Calculated properties

PBE0-D3(BJ)/SMD//B3LYP-D4 predicts that the aqueous cleavage of the Sc-O bond of ScF2(H2O)-OSc(OH)2(H2O) (a cluster model of Sc2O3) by F⁻ (3 further explicit waters, etchant at 1 mol/L, a path on which the metal first binds the new group) (remark: this method missed its lab check; the change with temperature is unreliable; the metal has fewer neighbors than in many solids, so may react far more easily than its film; the metal may hold too few waters; ωB97M-V's barriers on metals are below measured ones; forms with a further bridge, which can be much lower, were left out) has a log10 of the Eyring rate per bond in s⁻¹ (80 °C, 1 mol/L of etchant) of 6.3.
r2SCAN+rVV10//rev-vdW-DF2 predicts that CH3OH* → CH2OH* + H* on Mo(110) precovered with 8.0 O/nm² (in-plane cell area 1.12 nm²) (remark: not checked against measurements) has a reaction energy (each species adsorbed separately) of -0.04 eV.
HSE06 hybrid DFT predicts that an O vacancy in amorphous In-Ga-Zn oxide (In:Ga:Zn = 4:1:1) (mean over 5 sites with 4 In around the O site, Fermi level at the conduction band minimum, against ½O2) (remark: a learned potential made the glass; not checked against measurements) has a formation energy (charge +2) of 2.56 eV.
r2SCAN+rVV10 predicts that the reaction Hf-O + HCl → Hf-Cl + H-O of one molecule with one Hf-O bond in HfAl2O5 in non-crystalline form (at one 2.3 Å bond chosen for a low-lying TS, where the attacked Hf has 7 O neighbors and the leaving O has 2 Al and 1 Hf, at 99° and 128° to the bond) (remark: this method missed its lab check on reaction energies; a learned potential made the glass; other bonds change too; the search is unsure in glasses with a metal; the molecule falls apart with no barrier; the attacked bond doesn't fully break; includes a lasting rearrangement of the glass) has a free energy of reaction (each gas at 1 bar, 25 °C) of 0.18 eV, a free energy of reaction (each gas at 1 bar, 400 °C) of 0.78 eV and a free energy of reaction (each gas at 1 bar, 900 °C) of 1.55 eV.
r2SCAN + one-dimensional multiphonon theory with HSE06 coupling gives the O–H complex (O_i–H_i) in monoclinic hafnium dioxide (space group P2_1/c) (total magnetic moment 1 μB for q = 0 and 0 μB for q = -1) (remark: one charge is never the lowest (negative U); such values missed their lab check badly, and real capture can be far faster) a direct multiphonon capture cross-section at 300 K (electron capture at charge 0) of 4.2e-23 cm².
rev-vdW-DF2 predicts that an ordered monolayer of the aminosilane C10H16F9NSi (O-H* + R-SiMe2(NMe2) → O-SiMe2R* + HNMe2, R = 1H,1H,2H,2H-perfluorohexyl) on hydroxylated α-Al2O3(0001) surface with 15.3 bridging OH groups per nm² (coverage 2.56 molecules nm⁻², 2 per surface cell) (remark: this kind of calculation missed its lab check) has a monolayer thickness (from the uncoated surface's top atom to the molecules', not counting H) of 8.9 Å.
binary-encounter-Bethe (BEB) theory on G0W0 levels//ωB97X-D3(BJ) predicts that gaseous Pt(CO)2(SMe2) (name: dicarbonyl(dimethyl sulfide)platinum) (remark: not checked against measurements) has an electron-impact ionization rate coefficient (Maxwellian electrons, kT = 2 eV) of 1.1e-15 m³/s, an electron-impact ionization rate coefficient (Maxwellian electrons, kT = 3 eV) of 7.1e-15 m³/s, an electron-impact ionization rate coefficient (Maxwellian electrons, kT = 5 eV) of 3.8e-14 m³/s and an electron-impact ionization rate coefficient (Maxwellian electrons, kT = 10 eV) of 1.8e-13 m³/s.
HSE06 on r2SCAN geometries predicts that an In atom (bonded to 6 O at 2.07 to 2.53 Å) in indium gallium oxide (amorphous, 1 In per 2 Ga) (melt-quench model no. 8, without defects) (remark: such values missed their lab check, which had only other elements; a learned potential made the glass; the sign means little, as η is near 1) has a quadrupole coupling C_Q of ¹¹⁵In of 325 MHz.
r2SCAN meta-GGA gives an O vacancy near the interface of SiO2 on the polar faces of GaN (1.2 Å into the amorphous SiO2 from interface 1, the Ga face, (0001), of GaN against SiO2, total charge +2, reaction: H in the O vacancy + H on a nearby anion → the vacancy + H2) (remark: one path at one site in one model; an end point may not be fully relaxed; only H's modes are counted, with one too many at the saddle; not checked against measurements) a zero-point correction to the forward barrier (with hydrogen) of -0.076 eV, a zero-point correction to the forward barrier (with deuterium) of -0.054 eV, a zero-point correction to the reverse barrier (with hydrogen) of 0.077 eV, a zero-point correction to the reverse barrier (with deuterium) of 0.054 eV, a zero-point correction to the reaction energy (with hydrogen) of -0.153 eV and a zero-point correction to the reaction energy (with deuterium) of -0.108 eV.
LAK on r2SCAN geometries predicts that a Zn atom (neighbours O at 1.95, 2.00, 2.14 and 2.19 Å; H at 1.65 Å; nearest metal Zn at 2.79 Å; 1.65 Å from the defect) at interstitial H (charge -1; as H on metal; nearest metals Zn at 1.7 Å, Zn at 1.8 Å, Zn at 2.4 Å, Zn at 3.0 Å and Zn at 3.3 Å) in indium zinc oxide (amorphous, 1 In per 3 Zn) (remark: such values missed their lab check; a learned potential made the glass; it may ionize in a larger cell; usually not the lowest form at this charge) has a quadrupole coupling C_Q of ⁶⁷Zn of 8.3 MHz and a field-gradient asymmetry η of 0.53.
DD-RSH-CAM gives Cu at the Al position in Al4Sb3As (space group P-43m) (alloy with an ordered atomic arrangement) a distance from the Cu atom to its nearest neighbour, As (charge 0) of 2.39 Å, a displacement of the Cu atom from the lattice site (charge 0) of 0.16 Å, a distance from the Cu atom to its nearest neighbour, As (charge -1) of 2.43 Å, a displacement of the Cu atom from the lattice site (charge -1) of 0.10 Å, a distance from the Cu atom to its nearest neighbour, As (charge -2) of 2.42 Å and a displacement of the Cu atom from the lattice site (charge -2) of 0.07 Å.
DFT-LDA gives the NbOI2-type NbOBr2 monolayer (+2% strain along the M–O chain axis only, halide-bridged axis clamped, geometry relaxed from a polar starting point) (remark: not checked against measurements) a valence band maximum relative to the vacuum above of -5.833 eV and a conduction band minimum relative to the vacuum above of -5.003 eV.
DFT (PBEsol) gives boundary diffusion of Cl in fcc Ir along the Σ11 (113)[1-10] symmetric tilt boundary (remark: the same calculation in r2SCAN missed its lab check) an energy of the substitutional Cl above the most stable state of Cl there of 0.00 eV and an energy of the pair of substitutional Cl and a vacancy on Ir sites above the most stable state of Cl there of 0.26 eV.
ωB97M-V/C-PCM//B3LYP-D4 predicts that Al–P bond oxidation in Al(OH)2(H2O)-PH2 (AlP cluster model) by aqueous H2O2 (microsolvated by 3 additional H2O, c(etchant) = 1 mol/L, oxidation in multiple steps) (remark: this method missed its lab check; the change with temperature is unreliable; B3LYP-D4 and ωB97M-V disagree, so the saddle may be misplaced; probably too high, as this functional overestimates saddles with a long O-O bond; the metal has fewer neighbors than in many solids, so may react far more easily than its film; the metal may hold too few waters; ωB97M-V's barriers on metals are below measured ones) has a log10 of the Eyring rate per bond in s⁻¹ (80 °C, 1 mol/L of etchant) of 1.7.
rev-vdW-DF2 gives solid Sc(C5H4SiMe3)3 (C5H4SiMe3 has SMILES C[Si](C)(C)c1cc[cH-]c1) (molecular crystal, space group Pbca, 8 formula units per primitive cell, hypothetical packing copied from the Lu analogue) a density of 1.204 g/cm³, a shortest lattice constant of 8.029 Å, a middle lattice constant of 22.110 Å and a longest lattice constant of 28.401 Å.
r2SCAN meta-GGA gives an O atom (bonded to 3 In and 1 Ga at 2.11 to 2.23 Å) in amorphous InGaZnO_x (In/Ga/Zn molar ratio 3/2/1) (melt-quench model no. 7, without defects) (remark: such values missed their lab check; a learned potential made the glass) a quadrupole coupling C_Q of ¹⁷O of -3.01 MHz and a field-gradient asymmetry η of 0.77.